Simulation summary

tetragonal Mn-Pt-Ga compound MnPt6Ga in #123 by r2SCAN -> real dielectric function ε_1(633 nm) 0.15, absorptive part ε_2 of the complex permittivity for 633 nm light 27